Simulation summary

second transition state in the aqueous cleavage of the Si-Br bond of Si(SiH3)3-Br (a cluster model of silicon after a halogen's etch) by water, 2 further explicit waters, in pure water, associative path; at this point: Si-Br breaks and H transfer
functional: B3LYP-D4/C-PCM
Si-Br bond distance (bond to the leaving group): 2.928 Å
magnitude of the imaginary wavenumber: 493 cm⁻¹

product complex of the gas-phase reaction MoO2Br2 + Si(OH)3(Si(OH)3) → MoO2(Si(OH)3)Br + SiBr(OH)3, singlet; second reactant: a molecular model of an oxygen vacancy, which is an Si-Si bond; surface modeled: silica
functional: ωB97X-D3(BJ)
r_Si–Br (bond formed during the reaction): 2.18 Å
silicon-bromine bond order from Mayer analysis for the bond that the reaction forms: 1.24